Compound; Space group; Method; Result
orthorhombic CuRuO4(201) slab; Cmmm, No. 65; r²SCAN; surface formation energy 0.84 J m-2
Sr3CaO4; Cmmm; r²SCAN; cell volume per atom 16.3 Å^3/atom